Calculated properties

According to optB88-vdW on rev-vdW-DF2 geometries, an ordered monolayer of the carboxylic acid C3H6O2 (R-COOH → RCOO* + ½ H2, R = ethyl) on bare Rh(111) surface (4.6 molecules per nm², 2 per cell) (remark: not checked against measurements) has a reaction energy per molecule relative to the uncoated surface and gas-phase molecules (negative = favorable) of -1.20 eV. At the B3LYP-D4/C-PCM level, the first transition state in the aqueous cleavage of the Si-B bond of SiH2(OH)-BH3⁻ (a cluster model of boron-doped silicon) by F⁻ with NH4⁺ (3 further explicit waters, etchant at 1 mol/L, its parts already together, direct path with no adduct; at this point: 2 H transfers) shows a Si–B distance to the leaving group of 2.003 Å and an imaginary frequency magnitude of 631 cm^-1. According to HSE06, the F–F complex (F_O–F_i) in monoclinic zirconium oxide (charge -1, spin 1/2, on the O site with 3 Zr at a mean 2.09 Å, about C1 symmetry, nucleus: Zr with 7 O at 2.05 to 2.21 Å, 4.08 Å from the atom with the most spin) (remark: hardly checked against measurements for such a metal; much of the isotropic part may be the PAW potential's error; the isotropic part is numerically unsure by about 3 MHz; the orbital term is left out, and may be large; the isotropic part lacks core polarization) has an isotropic component of the ⁹¹Zr hyperfine tensor of -6.14 MHz. At the r2SCAN molecular dynamics level, one impact of a neutral 25 eV Ar atom on bare Si(111), with adatoms and rest atoms (2×2) (incident along the normal, on a line that passes 1.28 Å from Si 1.3 Å below the top and 1.35 Å from Si 1.8 Å below the top, slab at 0 K) (remark: not checked against measurements; one trajectory, not a mean) shows a kinetic energy of the scattered Ar of 3.31 eV, a fraction of incident energy retained by the reflected Ar of 13.2 %, an outgoing angle of the reflected argon atom with respect to the surface normal of 20 ° and a total scattering angle of reflected Ar with respect to the incident beam direction of 160 °. At the r2SCAN on HSE06 geometries level, a Cl substitutional on C neighboring a vanadium substitutional on Si in 4H-carborundum (4H polytype, charge +2, spin 1, on the quasi-cubic site of C and the quasi-cubic site of Si, about C3v symmetry, nucleus: Si with 4 C at 1.85 to 1.93 Å, 2.68 Å from the atom with the most spin, mean of 3 alike) (remark: the isotropic part lacks core polarization) shows an A_iso(²⁹Si) of -17.1 MHz and an axial component b of the ²⁹Si hyperfine tensor (A∥ = a + 2b) of -0.83 MHz. According to RPBE//r2SCAN+rVV10, the etch step (*NH)Si(CH3)3 + HCl(g) → *NH2 + SiCl(CH3)3(g) (HCl breaking the last Si-N back bond) on hydroxylated (101) face of α-cristobalite (SiO2) bearing 4.9 Q³ silanols per nm² (1.63 nm² cell) (remark: not checked against measurements) has a reaction energy ΔEr (free reactants → free products) of -0.70 eV, a reaction energy before product desorption (relative to isolated reactants) of -0.58 eV and a desorption energy E_des of the volatile product of -0.12 eV. According to ωB97M-V/SMD//B3LYP-D4 with no outer waters, the aqueous conversion of [In(C3H7NO2)(OH)(H2O)4]²⁺ (octahedral, singlet, ligand bound by 1 carboxyl O, protonated at amine N) to [In(C3H7NO2)(OH)(H2O)5]²⁺ (pentagonal bipyramidal, singlet, ligand bound by 1 carboxyl O, protonated at amine N) (balanced by liquid water; ligand, in any protonation state: L-alaninate) (remark: not checked against measurements) has a standard free energy change ΔG° at 25 °C of 21.8 kJ/mol. At the level of a mean-field microkinetic model on optB88-vdW//rev-vdW-DF2 (worse than guessing on published processes), thermal ALD of W on W(110) from WO2Cl2, then H2 (doses: 10 Pa for 2 s then 100 Pa for 10 s, with 5 s purges) (remark: this model missed its lab check; saturation is unsure, as dense layers rebuild the surface; no growth of W; that may be false, as this functional puts deposition too far uphill) shows a net growth per cycle (GPC) of W at 100 °C of 0.00 atoms/nm², a net growth per cycle (GPC) of W at 200 °C of 0.00 atoms/nm², a net growth per cycle (GPC) of W at 300 °C of 0.00 atoms/nm² and a net growth per cycle (GPC) of W at 400 °C of 0.00 atoms/nm². According to r2SCAN, a Ga atom (with a share of the trapped electrons; neighbours O at 1.87, 1.97 and 1.99 Å; nearest metal Ga at 2.67 Å; 1.71 Å from the defect) at an O vacancy (charge 0; the missing O was bonded to 3 Ga; nearest metals Ga at 1.6 Å, Ga at 1.7 Å, Ga at 2.3 Å, Ga at 2.9 Å and Ga at 3.1 Å) in amorphous In-Ga oxide (In:Ga = 1:2) (remark: not checked against measurements; a learned potential made the glass; with the core hole its sign may differ) has an initial-state contribution to the Ga 1s binding energy shift from the average over Ga atoms in the defect-free film of 0.25 eV and an initial-state ΔBE(Ga 1s) vs. the same atom without the defect of 0.05 eV. According to r2SCAN, Sb-doped InGaZnO4 (R3m, 6.25% of Ga sites, 7.7×10²⁰ cm⁻³) (crystal with Ga and Zn in separate layers, periodic array of neutral dopants, at the undoped r2SCAN lattice, a competing form, site symmetry m) (remark: not checked against measurements) has an excess energy over the preferred structure with the dopant on a site of 3m symmetry of 0.12 eV, an average bond length around Sb of 2.256 Å, a shortest Sb nearest-neighbor distance of 2.000 Å, a largest first-shell Sb–neighbor separation of 3.096 Å and a displacement Δr of Sb relative to the host lattice site of 0.30 Å. According to LAK on r2SCAN geometries, a Ga atom (bonded to 4 O; 3.18 Å from the defect) at an O vacancy (charge +2; the missing O was bonded to 1 In, 1 Ga and 2 Zn; nearest metals Zn at 1.5 Å, Ga at 2.3 Å, In at 2.4 Å, Ga at 3.2 Å and Zn at 3.3 Å) in low-density a-InGaZnO4 (ρ = 5.53 g/cm³) (remark: such values missed their lab check; a learned potential made the glass) has a ⁷¹Ga quadrupolar coupling constant C_Q of -12.9 MHz. At the HISS + transition-state theory with r2SCAN prefactors level, an interstitial N2 molecule in amorphous In-Ga oxide (In:Ga = 3:1) (mean over sites beside voids) (remark: a learned potential made the glass; not checked against measurements; a lower hop is often missed; one hop doesn't show how mobile it is) shows a log₁₀(k/s⁻¹) of the lowest-barrier N2 migration hop at 100 °C, q = 0 of -12.7, a log₁₀(k/s⁻¹) of the lowest-barrier N2 migration hop at 250 °C, q = 0 of -5.5 and a log₁₀(k/s⁻¹) of the lowest-barrier N2 migration hop at 400 °C, q = 0 of -1.5. At the HSE06 ΔSCF on r2SCAN+rVV10 geometries level, a Hf atom (in C8H19HfO3; bonded to 3 O, and to 2 O of the surface) of the adsorbed product of the step O-Hf(OtBu)3* + H2O → O-Hf(OH)(OtBu)2* + tBuOH (earlier: Hf(OtBu)4 binds at O-H and loses OtBu as tBuOH) on hydroxyl-covered monoclinic HfO2(-111) with OH densities of 2.3 nm⁻² (terminal) and 2.3 nm⁻² (bridging) (coverage 0.76 per nm²) (remark: not checked against measurements; the product may have lower forms; less sure for a transition metal in a compound) shows a core-level Hf 4f7/2 binding-energy shift (relative to Hf bonded to 4 O in gaseous Hf(OtBu)4) of 0.29 eV. At the PBEsol ΔSCF on r2SCAN+rVV10 geometries level, a Zn atom (in C2H5OZn; bonded to O, and to 2 O of the surface) of the adsorbed product of the step O-ZnEt* + N2O → O-Zn(OEt)* + N2 (earlier: ZnEt2 binds at O-H and loses Et as C2H6) on ZnO(0001) (wurtzite, hydroxylated, 5.6 bridging OH/nm²) (coverage 0.92 per nm²) (remark: not checked against measurements; the slab has an unscreened polarization field; the product may have lower forms) shows a chemical shift of the Zn 2p3/2 binding energy relative to Zn bonded to 2 C in gaseous ZnEt2 of -3.65 eV. At the HSE06 level, a Mg substitutional on Al in α-aluminium oxide (net spin 2 μB at charge +1 and 1 μB at charge 0) (remark: from an extrapolated curve; such values missed their lab check) shows a lattice relaxation energy in charge state +1, starting from the relaxed structure of charge state 0 of 1.23 eV and a Huang–Rhys factor in charge state +1, starting from the geometry of charge state 0 of 21. At the r2SCAN-D4//ωB97X-D3(BJ) level, gaseous CoCl2(OH) (name: dichloro(hydroxo)cobalt) (remark: not checked against measurements; this method's vertical and adiabatic electronic energies are in an impossible order, so at least one is poor) shows an ionization energy without geometry relaxation of 10.39 eV and an AIE (cation rearranges) of 11.32 eV.